{"compound": "TiAl", "space_group": "I41/amd", "system": "neutral Ti vacancy, 36-atom cell", "method": "DFT (PBEsol)", "average DOS within approximately ±0.4 eV of the Fermi level [states/eV per atom]": 0.836}
{"compound": "hafnium zirconium molybdenum nitride HfZrMoN3", "space_group": "P-6m2", "method": "HSEsol", "average DOS within approximately ±0.4 eV of the Fermi level [states/eV per atom]": 0.419}
{"compound": "calcium palladium antimonide Ca2Pd6Sb3", "space_group": "P31m", "system": "In_Sb, 1-in-9 replacement", "method": "hybrid DFT (HSE06)", "average DOS within approximately ±0.4 eV of the Fermi level [states/eV per atom]": 0.291}
{"compound": "TaRh", "space_group": "Pmma", "system": "(001) surface, 4.8 Å film", "method": "hybrid DFT (HSE06)", "average DOS within approximately ±0.4 eV of the Fermi level [states/eV per atom]": 0.856}
{"compound": "HfMn intermetallic", "space_group": "Fd-3m", "method": "DFT (PBEsol)", "average DOS within approximately ±0.4 eV of the Fermi level [states/eV per atom]": 1.232}
{"compound": "Ti3Ni intermetallic", "space_group": "Pm-3n", "system": "Co_Ni, 1-in-8 replacement", "method": "DFT (PBEsol)", "average DOS within approximately ±0.4 eV of the Fermi level [states/eV per atom]": 1.324}
{"compound": "TaRh6Pt5 intermetallic", "space_group": "Cmmm", "system": "Vac_Pt× (site 2 of 3), calculated in a cell of 36 atoms", "method": "OFR2", "average DOS within approximately ±0.4 eV of the Fermi level [states/eV per atom]": 1.162}
{"compound": "T2-phase Ta5B2Ge", "system": "Al_B, Al doping level: 12.5%", "method": "hybrid DFT (HSE06)", "average DOS within approximately ±0.4 eV of the Fermi level [states/eV per atom]": 0.268}
{"compound": "SrIrBN", "space_group": "P4/nmm", "method": "DFT (r2SCAN)", "average DOS within approximately ±0.4 eV of the Fermi level [states/eV per atom]": 0.390}
{"compound": "Ir2Cu3Al3 intermetallic", "space_group": "P3m1", "method": "DFT (r2SCAN)", "average DOS within approximately ±0.4 eV of the Fermi level [states/eV per atom]": 0.356}
{"compound": "Ta2RhC", "space_group": "R-3m", "system": "neutral C vacancy, 28-atom cell", "method": "hybrid DFT (HSE06)", "average DOS within approximately ±0.4 eV of the Fermi level [states/eV per atom]": 0.466}
{"compound": "Ti2V3Fe intermetallic", "space_group": "R-3m", "system": "W_Ti, 1-in-8 replacement", "method": "r²SCAN+rVV10", "average DOS within approximately ±0.4 eV of the Fermi level [states/eV per atom]": 0.740}
{"compound": "Al3N2As", "space_group": "P63mc", "system": "Zn substituting for Al (next to 4 N), 1 in 24", "method": "DFT (r2SCAN)", "average DOS within approximately ±0.4 eV of the Fermi level [states/eV per atom]": 0.072}
{"compound": "Sc2RuCo intermetallic", "space_group": "P4/mmm", "method": "DFT (PBEsol)", "average DOS within approximately ±0.4 eV of the Fermi level [states/eV per atom]": 0.746}
{"compound": "Ti2Pt6Cu3Ag intermetallic", "space_group": "Cm", "method": "r²SCAN+SOC", "average DOS within approximately ±0.4 eV of the Fermi level [states/eV per atom]": 0.407, "energy relative to the composition-weighted average of TiPt3Ag2 and TiPt3Cu2 in their Cmmm forms [meV atom⁻¹]": 16.90}
{"compound": "IrAl3 intermetallic", "space_group": "P6_3/mmc", "method": "v2-sregTM", "average DOS within approximately ±0.4 eV of the Fermi level [states/eV per atom]": 0.221}